Calculations on a single gas-phase pair of neutral Zn and Ba atoms (energetically most favorable electronic state identified) with scalar-relativistic r²SCAN yield an energy of the next electron configuration found above the lowest (1.5 Å apart) of 0.97 eV, an energy of the next electron configuration found above the lowest (1.6 Å apart) of 0.94 eV, an energy of the next electron configuration found above the lowest (1.8 Å apart) of 0.90 eV, an energy of the next electron configuration found above the lowest (2 Å apart) of 0.69 eV, an energy of the next electron configuration found above the lowest (2.2 Å apart) of 0.42 eV and an energy of the next electron configuration found above the lowest (2.4 Å apart) of 0.16 eV.
Calculations on the reaction Al(Me2amd)2* + F* + H(Me2amd)(g) → Al(Me2amd)3* + HF(g) (Me2amd = N,N'-dimethylacetamidinate) at a top Al atom (originally bonded to 4 F and 2 O) on AlOF in amorphous form (on a reconstructed surface, cell area 1.39 nm²) with RPBE//r²SCAN+rVV10 (remark: not checked against measurements; a state may be metastable; one site of one small amorphous model) yield a reaction energy of the ligand's uptake of 0.98 eV.
Calculations on the band of the symmetric C-H stretch of CH3 bonded to O (8 modes per cell) on (101) facet of SiO2 (α-cristobalite) terminated by OCH3 at an areal density of 4.9 nm⁻² (A_cell = 1.6 nm²) with DFT (PBEsol) yield a mean length of the stretching bonds of 1.105 Å.
Calculations on wurtzite AlN with Ga on 33.3% of the cation sites (stress-free, one quasi-random Al32Ga16N48 cell, lowest unconstrained path found for polarization reversal in 48 formula units) with DFT (PBEsol) (remark: not checked against measurements) yield a switching barrier of 99.1 meV per formula unit.
With a collision-limit estimate on ωB97M-V//PBE0-D3(BJ) with Lindemann falloff, we obtain for the gas-phase reaction Al(CH3CH(CH3)O)(N(CH3)2)2 → Al(N(CH3)2)2 + CH3CH(CH3)O (remark: not checked against measurements) a log10 of an upper bound on the rate constant in s⁻¹ (300 °C, in 100 Pa of N2) of -25.1.
Calculations on a Si atom (in C3H9Si; bonded to 3 C, and to O of the surface) of reacted SiMe3(NHSiMe3) (split into C3H9Si (on O) and C3H10NSi (on Hf)) on clean monoclinic HfO2(-111) surface (adsorbed at an areal density of 0.76/nm²) with HSE06 ΔSCF on r²SCAN+rVV10 geometries (remark: its lab check passed, but had no case like this; other products may be lower) yield a core-level Si 2p3/2 binding energy (from the vacuum level of the adsorbate-free surface, calibrated to one measured line) of 106.19 eV.
With r2SCAN meta-GGA, we obtain for Ti in P63/mmc (in shear on (0001) along [1-100], other stresses relaxed) (remark: this method missed its lab check; in r2SCAN the structure is unstable, or nearly so, even before it's strained; sensitive to the electronic smearing; earlier instabilities weren't tested) an ideal shear strength (first peak of the true stress) of 6.43 GPa and a ratio of the ideal strength to the shear modulus of 0.122.
Calculations on gaseous Mo(NH2) (name: amidomolybdenum) with B2GP-PLYP-D3(BJ)//ωB97X-D3(BJ) (remark: not checked against measurements; a structure keeps a stray imaginary mode) yield a vertical ionization energy of 6.87 eV, an adiabatic ionization energy of 6.73 eV, a vertical electron affinity of 0.46 eV and an adiabatic electron affinity of 0.51 eV.
Calculations on gaseous AlCl2(Me-amd) (name: dichloro(N,N'-dimethylacetamidinato)aluminium) with ωB97X-D3(BJ) yield a zero-point energy of 3.715 eV.
With r2SCAN meta-GGA, we obtain for calcium fluoride in Fm-3m (cubic fluorite phase, [100] tensile loading, zero lateral and shear stresses) (remark: past the first instability in r2SCAN) a true tensile stress (at 27.5% tensile strain) of 32.6 GPa, a true tensile stress (at 30% tensile strain) of 34.5 GPa, a true tensile stress (at 32.5% tensile strain) of 36.1 GPa, a true tensile stress (at 35% tensile strain) of 37.4 GPa, a true tensile stress (at 37.5% tensile strain) of 38.6 GPa and a true tensile stress (at 40% tensile strain) of 39.6 GPa.
With ωB97M-V//PBE0-D3(BJ), we obtain for the gas-phase reaction AlMe2(NC4H8) → AlMe2 + NC4H8 (NC4H8: pyrrolidino) (remark: not checked against measurements) a bond dissociation enthalpy at 298 K of 398.7 kJ/mol, a Gibbs energy of reaction at 298 K and 1 bar of 347 kJ/mol, a Gibbs energy of reaction at 500 K and 1 bar of 309 kJ/mol and a Gibbs energy of reaction at 700 K and 1 bar of 271 kJ/mol.
With optB88-vdW//rev-vdW-DF2, we obtain for *AlBrI → *AlI + *Br on the Al/Sc-terminated Al3Sc(111) facet (remark: the same calculation in rev-vdW-DF2 missed its lab check) an activation barrier from the adsorbed reactant of 0.15 eV.
With DFT-LDA, we obtain for P-doped wurtzite Al0.75Sc0.25N (8.33% anion substitution) (fully relaxed Al36Sc12P4N44 supercell, one special quasi-random structure) (remark: not checked against measurements) a lattice constant a of 3.271 Å and a lattice constant c of 4.979 Å.
Calculations on breakdown of WO(C2H4)Cl3 already adsorbed on tungsten (110) into WOCl3* and C2H4* with harmonic transition-state theory on rev-vdW-DF2 (remark: this method missed its lab check on barriers; the barrier may be far too high, as the path may not begin at the reactant's lowest pose; only an estimate, as no saddle converged) yield a log10 of the backward rate constant in s⁻¹ (300 °C, per site at unit coverages) of -4.3.
Calculations on the dissociative (e,2e) reaction of gas-phase VBr leading to Br⁺ and atomic V with r²SCAN-D4//ωB97X-D3(BJ) (remark: not checked against measurements; includes a large, rough spin-orbit shift; a ground state's spin is unsure) yield a thermochemical threshold energy at 0 K of 16.16 eV.
Calculations on a two-quintuple-layer α-In2Se3 slab with stacking sequence AbBcA-BaCcB and both tetrahedral sides turned away from the van der Waals gap (stacking order: bottom → top, anions: uppercase, doping: symmetric dual gate, carrier temperature: 300 K, geometry: fixed) with r²SCAN+rVV10 (remark: not checked against measurements; rough if the carriers fill a light pocket) yield a Fermi level minus the valence band maximum with 3×10¹³ holes per cm² of 22 meV, a Fermi level minus the valence band maximum with 1×10¹³ holes per cm² of 53 meV, a Fermi level minus the valence band maximum with 0.3×10¹³ holes per cm² of 84 meV, a Fermi level minus the conduction band minimum with 0.3×10¹³ electrons per cm² of 49 meV, a Fermi level minus the conduction band minimum with 1×10¹³ electrons per cm² of 122 meV and a Fermi level minus the conduction band minimum with 3×10¹³ electrons per cm² of 326 meV.